Calculated properties

LaYO3 in P-3m1, no. 164, -0.8% biaxial strain parallel to (0001) by PET-OMAD-S (machine-learned potential) => volume 15.3 Å³/atom